{"formula": "alpha-Al2O3", "sg": "R-3c", "case": "C on O's site next to Ge on Al's site, charge 0, spin 1/2, about C1 symmetry, nucleus: O with 4 Al at 1.86 to 1.99 Å, 2.74 Å from the atom with the most spin, mean of 2 alike", "xc": "HSE06", "¹⁷O Fermi contact term [MHz]": -26.4, "anisotropic ¹⁷O hyperfine coupling constant b (A∥ = a + 2b) [MHz]": -6.05, "C_Q(¹⁷O) [MHz]": 2.33, "η_Q": 0.48, "integrated spin magnetization in the atom's Voronoi volume [electrons]": 0.040, "s-orbital spin population in the atom's PAW sphere [electrons]": 0.003}
{"formula": "HfO2", "sg": "Pca21", "case": "Zr on Hf's site, charge -1, spin 1/2, about C1 symmetry, nucleus: O with 3 Hf at 2.03 to 2.16 Å, 3.54 Å from the atom with the most spin", "xc": "DD-PBE0 on HSE06 geometries", "remark": "the electron may be partly the host's own", "¹⁷O Fermi contact term [MHz]": -21.7, "anisotropic ¹⁷O hyperfine coupling constant b (A∥ = a + 2b) [MHz]": -3.81, "C_Q(¹⁷O) [MHz]": 1.81, "integrated spin magnetization in the atom's Voronoi volume [electrons]": 0.055}
{"formula": "MgO", "sg": "Fm-3m", "case": "Ga on Mg's site next to Ti on Mg's site, charge 0, spin 1/2, about C2v symmetry, nucleus: O with 5 Mg at 2.01 to 2.16 Å and 1 Ga at 2.24 Å, 3.5 Å from the atom with the most spin, mean of 2 alike", "xc": "HSE06", "remark": "this charge is never the stable one", "¹⁷O Fermi contact term [MHz]": 14.8, "anisotropic ¹⁷O hyperfine coupling constant b (A∥ = a + 2b) [MHz]": 1.56, "C_Q(¹⁷O) [MHz]": 0.65, "η_Q": 0.32, "integrated spin magnetization in the atom's Voronoi volume [electrons]": -0.007, "s-orbital spin population in the atom's PAW sphere [electrons]": -0.002}
{"formula": "monoclinic ZrO2", "case": "Ge_Zr–Si_Zr center, charge -1, spin 1/2, about C1 symmetry, nucleus: O with 1 Ge at 1.82 Å and 2 Zr at 2.11 to 2.18 Å, 1.82 Å from the atom with the most spin", "xc": "HSE06", "remark": "this charge is never the stable one", "¹⁷O Fermi contact term [MHz]": -47.0, "anisotropic ¹⁷O hyperfine coupling constant b (A∥ = a + 2b) [MHz]": -10.5, "C_Q(¹⁷O) [MHz]": -4.85, "η_Q": 0.33, "integrated spin magnetization in the atom's Voronoi volume [electrons]": 0.062, "s-orbital spin population in the atom's PAW sphere [electrons]": 0.006}
{"formula": "β-Ga2O3", "sg": "C2/m, #12", "case": "In_Ga–O_i center, charge -1, spin 1/2, on the Ga site with 6 O at a mean 2.00 Å, about C1 symmetry, nucleus: O with 2 Ga at 1.85 to 1.86 Å and 1 In at 2.11 Å, 2.16 Å from the atom with the most spin", "xc": "DD-PBE0 on HSE06 geometries", "remark": "this charge is never the stable one", "¹⁷O Fermi contact term [MHz]": -42.2, "anisotropic ¹⁷O hyperfine coupling constant b (A∥ = a + 2b) [MHz]": -34.2, "C_Q(¹⁷O) [MHz]": -2.32, "integrated spin magnetization in the atom's Voronoi volume [electrons]": 0.186}
{"formula": "rutile GeO2", "sg": "P42/mnm", "case": "Ru on Ge's site, charge 0, spin 1, about D2h symmetry, nucleus: O with 2 Ge at 1.86 to 1.90 Å and 1 Ru at 1.95 Å, 1.95 Å from the atom with the most spin, mean of 4 alike", "xc": "r²SCAN on HSE06 geometries", "remark": "in a test radical the isotropic part was over 25% off the all-electron value", "¹⁷O Fermi contact term [MHz]": -5.82, "anisotropic ¹⁷O hyperfine coupling constant b (A∥ = a + 2b) [MHz]": -7.66}
{"formula": "HfZrO4", "sg": "Pc, #7", "case": "La_Hf–W_Hf center, polar orthorhombic phase, Hf and Zr in alternate (001) planes, charge -2, spin 3/2, about C1 symmetry, nucleus: O with 2 Zr at 2.06 to 2.19 Å, 1 W at 2.16 Å and 1 La at 2.47 Å, 2.16 Å from the atom with the most spin", "xc": "r²SCAN on HSE06 geometries", "remark": "in a test radical the isotropic part was over 25% off the all-electron value", "¹⁷O Fermi contact term [MHz]": -6.51, "anisotropic ¹⁷O hyperfine coupling constant b (A∥ = a + 2b) [MHz]": 1.34}